Calculated properties

1. RbSrBiBr₆ (P3̄1c, #163): r²SCAN+rVV10 effective hole mass parallel to the ab plane 17 m₀, effective hole mass along the crystallographic c axis 21 m₀
2. BaPd₂GaSn (P4/nmm, #129): r²SCAN unscreened plasma frequency 4.52 eV, rms electron group velocity at EF 6.65 ×10⁵ m/s, ρλ 16.5 ×10⁻¹⁶ Ω m², minimum plasma energy ħω_p 2.67 eV, maximum Drude plasma frequency 5.20 eV, resistivity–mean free path product along the best axis 12.5 ×10⁻¹⁶ Ω m²